formula; case; functional; remark; result
amorphous HfO2 with 6.7 OH per nm²; "reaction Hf(NMe2)4 → HfC8H24N4(H)* (in which the surface's O-H bond parts, with what it took from the surface in brackets; Hf(NMe2)4 = tetrakis(dimethylamido)hafnium) at a full inhibitor layer of benzotriazole (bound by benzotriazole + OH* → C6H4N3* + H2O; 4.2 per nm²), less one molecule per cell,, 1.19 nm² cell"; r2SCAN+rVV10; "an unconfirmed saddle; one patch of a glass that a learned potential made"; Bader charge of the reacting N atom at the transition state -1.24 e
clean TiN (100) facet; "reaction [C6H6N]* + Si2Cl6 → Cl* + [C6H6N]Si(SiCl3)Cl2 at a full inhibitor layer of aniline (bound by aniline → C6H6N* + ½ H2; 4.5 per nm²), 1.78 nm² cell, gas at 10 Pa"; transition-state theory on r2SCAN+rVV10; "not checked against measurements; a higher saddle may lie on the way; its electronic state is in doubt; other bonds change too; with estimated vibrations"; log10 of the reverse rate constant in s⁻¹ (400 °C) -8.4
Mo native oxide, modeled as a-MoO₃ with 4.1 OH/nm²; "reaction [C2H3O2]* + MoCl5 → Cl* + [C2H3O2]MoCl4* at a full inhibitor layer of acetic acid (bound by AcOH + OH* → C2H3O2* + H2O; 4.1 per nm²), less one molecule per cell,, 1.46 nm² cell"; rev-vdW-DF2//r2SCAN+rVV10; "not checked against measurements; an unconfirmed saddle; one patch of a glass that a learned potential made; the reference layer relaxed to a lower form"; activation barrier (from the adsorbed state) 1.30 eV
amorphous Si₃N₄ film surface with NH₂ and NH site densities of 4.3 and 4.3 nm⁻², respectively; "bis(ethylcyclopentadienyl)ruthenium adsorbed on a full inhibitor layer of phenol (bound by phenol → C6H5O* + H*; 1.7 per nm²), 1.16 nm² cell"; r2SCAN+rVV10; "one patch of a glass that a learned potential made; the slab has a lower form"; "shortest distance from the molecule's H to the surface's H 2.01 Å; height of the precursor's Ru above the undisturbed layer's top heavy atom -1.1 Å; net Bader charge of the adsorbed molecule -0.01 e"
Si(100)-(2×1), with one Cl on each dimer atom; reaction SnCl4 → SnCl3* + Cl* (opening one of the surface's Si-Si bonds), 1.18 nm² cell, gas at 10 Pa; transition-state theory on HSE06-D3(BJ)//r2SCAN+rVV10; "r2SCAN+rVV10 missed its lab check on sticking probabilities; an approximate top, which may be no true saddle; its electronic state is in doubt; with estimated vibrations"; "Arrhenius activation energy of the reaction from the adsorbed state (250 °C) 2.13 eV; log10 of the rate constant of the reaction from the adsorbed state in s⁻¹ (250 °C) -7.8; log10 of the reverse rate constant in s⁻¹ (250 °C) 6.3; log10 of the forward rate per site in s⁻¹, ignoring the reverse reaction (250 °C) -16.8"
hydroxylated α-cristobalite SiO₂(101) (4.9 single silanols/nm²); "reaction Ru(PhEt)(Et-chd) → Ru(PhEt)* + Et-chd (with further changes of bonds; Ru(PhEt)(Et-chd) = (1-ethyl-1,4-cyclohexadiene)(ethylbenzene)ruthenium), 1.63 nm² cell"; r2SCAN+rVV10; "not checked against measurements; other bonds change too"; "reaction energy (from the separated reactants to the adsorbed products) 0.36 eV; reaction energy (from the separated reactants to the separated products) 0.69 eV; desorption energy of the gaseous product 0.32 eV"
bare Ru(0001) slab; "reaction [C8H18O3P]* + Ru(tmm)(CO)3 → [C8H18O3P]Ru(tmm)(CO)2* + CO (Ru(tmm)(CO)3 = tricarbonyl(trimethylenemethane)ruthenium) at a full inhibitor layer of octylphosphonic acid (bound by OctPO3H2 → PC8H18O3* + ½ H2; 5.7 per nm²), less one molecule per cell,, 1.57 nm² cell, gas at 10 Pa"; transition-state theory on rev-vdW-DF2//r2SCAN+rVV10; "not checked against measurements; from a constrained structure, not a true saddle; the final products' energy is unknown; the reference layer relaxed to a lower form; with estimated vibrations"; "log10 of the net rate per site in s⁻¹, ignoring competing reactions (150 °C) -53.3; log10 of the net rate per site in s⁻¹, ignoring competing reactions (250 °C) -43.4; log10 of the net rate per site in s⁻¹, ignoring competing reactions (350 °C) -36.6"
amorphous RuO₂ film on Ru(0001) bearing 3.8 OH/nm² (model of the native oxide on Ru); "reaction Ru(tmm)(CO)3 → Ru(tmm)(CO)2* + CO (Ru(tmm)(CO)3 = tricarbonyl(trimethylenemethane)ruthenium) at a full inhibitor layer of butylphosphonic acid (bound by BuPO3H2 + OH* → PC4H10O3* + H2O; 3.8 per nm²), 1.57 nm² cell, gas at 10 Pa"; transition-state theory on optB88-vdW//r2SCAN+rVV10; "not checked against measurements; from a constrained structure, not a true saddle; its electronic state is in doubt; one patch of a glass that a learned potential made; with estimated vibrations"; log10 of the rate constant of the reaction from the adsorbed state in s⁻¹ (250 °C) -27.9
bare Rh(111) slab; "reaction [C6H5N]H* + Ru(EtCp)2 → [C6H5N]Ru(EtCp)* + EtCpH (Ru(EtCp)2 = bis(ethylcyclopentadienyl)ruthenium) at a full inhibitor layer of aniline (bound by aniline → C6H6N* + ½ H2; 3.0 per nm²), 0.99 nm² cell, gas at 10 Pa"; transition-state theory on optB88-vdW//r2SCAN+rVV10; "not checked against measurements; crowded by its periodic images; its electronic state is in doubt; r2SCAN+rVV10's magnetism here may be an artefact; with estimated vibrations"; "log10 of the net rate per site in s⁻¹, ignoring competing reactions (150 °C) -16.4; log10 of the net rate per site in s⁻¹, ignoring competing reactions (250 °C) -11.2; log10 of the net rate per site in s⁻¹, ignoring competing reactions (350 °C) -9.1"
bare Cu(111) slab; "tris(dimethylamino)silane adsorbed on a full inhibitor layer of aniline (bound by aniline → C6H6N* + ½ H2; 5.4 per nm²), 1.48 nm² cell, gas at 10 Pa"; transition-state theory on rev-vdW-DF2//r2SCAN+rVV10; "not checked against measurements; with estimated vibrations"; log10 of the equilibrium fractional coverage by the intact molecule, ignoring reactions (250 °C) -11.6
clean CoSi₂(111) terminated by a Si-Co-Si trilayer; MoF6 adsorbed, 1.10 nm² cell; r2SCAN+rVV10; "includes a rearrangement of the surface; the adsorbed molecule has a nearly broken bond"; "change in the cell's dipole moment on adsorption (positive if its positive end points outward) -0.38 e Å; change in work function on adsorption 0.52 eV; zero-point correction to the adsorption energy 0.01 eV; harmonic entropy of adsorption (250 °C, 1 bar) -157 J/(mol K)"
amorphous Al2O3 with 7.2 OH per nm²; "reaction O-[C6H12BO2]* + MoO2Cl2 → O-MoO2Cl* + [C6H12BO2]Cl at a full inhibitor layer of pinacolborane (bound by HBpin + H* → BC6H12O2* + H2; 2.7 per nm²), 1.11 nm² cell"; optB88-vdW//r2SCAN+rVV10; "not checked against measurements; one patch of a glass that a learned potential made; the slab has a lower form"; "reaction energy (from the separated reactants to the adsorbed products) -0.18 eV; reaction energy (from the separated reactants to the separated products) 0.65 eV"
bare tetragonal W2N(001), of the β-Mo2N type; reaction HfCl4 → HfCl3* + Cl*, 1.46 nm² cell, gas at 10 Pa; transition-state theory on optB88-vdW//r2SCAN+rVV10; "r2SCAN+rVV10 missed its lab check on sticking probabilities; a structure isn't fully relaxed; its electronic state is in doubt; the product can fall back, so it assumes a further step that takes 1 s; the slab has a lower form"; "log10 of the net rate per site in s⁻¹, ignoring competing reactions (150 °C) -7.4; log10 of the net rate per site in s⁻¹, ignoring competing reactions (250 °C) -5.8; log10 of the net rate per site in s⁻¹, ignoring competing reactions (350 °C) -4.8; log10 of the net rate per site in s⁻¹, ignoring competing reactions (450 °C) -4.0"
bare W(110) slab; "reaction [C6H6N]* + Hf(MeCp)2Me(OMe) → Me* + [C6H6N]Hf(MeCp)2(OMe)* (Hf(MeCp)2Me(OMe) = methoxo(methyl)bis(methylcyclopentadienyl)hafnium) at a full inhibitor layer of aniline (bound by aniline → C6H6N* + ½ H2; 2.7 per nm²), 1.48 nm² cell"; r2SCAN+rVV10; an unconfirmed saddle; "reacting Hf-N distance at the transition state 5.17 Å; reacting Hf-C distance at the transition state 3.09 Å; reacting C-W distance at the transition state 3.57 Å; reacting N-W distance at the transition state 2.41 Å"
bare Mo(110) slab; "Mo(CO)6 adsorbed on a full inhibitor layer of octylphosphonic acid (bound by OctPO3H2 → PC8H18O3* + ½ H2; 5.9 per nm²), less one molecule per cell,, 1.54 nm² cell"; rev-vdW-DF2//r2SCAN+rVV10; "not checked against measurements; the reference layer relaxed to a lower form"; molecular adsorption energy (negative if bound) -0.50 eV
hydroxylated monoclinic ZrO2(-111), with 4.5 bridging OH per nm²; reaction Ru(C6H6)(chd) → Ru(C6H6)* + chd (Ru(C6H6)(chd) = (benzene)(1,3-cyclohexadiene)ruthenium), 1.33 nm² cell, gas at 10 Pa; transition-state theory on optB88-vdW//r2SCAN+rVV10; "r2SCAN+rVV10 missed its lab check on sticking probabilities; a lower path may exist"; "Arrhenius activation energy of the reaction from the adsorbed state (250 °C) 1.96 eV; log10 of the rate constant of the reaction from the adsorbed state in s⁻¹ (250 °C) -6.0; log10 of the reverse rate constant in s⁻¹ (250 °C) 5.8; log10 of the reaction probability per collision (250 °C) -15.4"